Computed values

rhombohedral BaTiO3 in R3m, +1.6% biaxial strain in the (0001) plane by DFT (r2SCAN) → strain along the (0001) plane normal -0.377 %
Ca3S2Te in P-3m1, No. 164, -2.25% (0001) biaxial strain by DFT (r2SCAN) → strain along the (0001) plane normal 1.608 %
MoSeTe in R3m, No. 160, +1.5% (0001) biaxial strain by rev-vdW-DF2 → strain along the (0001) plane normal -1.041 %
MgCdSSe in P3m1, No. 156, -0.5% (0001) biaxial strain by DFT (r2SCAN) → strain along the (0001) plane normal 0.440 %
Ge6SSeTe4 in P3m1, No. 156, -1% (0001) biaxial strain by r²SCAN+rVV10 → strain along the (0001) plane normal 1.257 %
SrOs2O6 in P-31m, +1.5% biaxial strain in the (0001) plane by DFT (r2SCAN) → strain along the (0001) plane normal -2.083 %
YScAu2Ge2 in P3m1, No. 156, +0.8% (0001) biaxial strain by DFT (r2SCAN) → strain along the (0001) plane normal -0.671 %
Ga2O3 in R3m, -1.5% biaxial strain in the (0001) plane by DFT (r2SCAN) → strain along the (0001) plane normal 0.932 %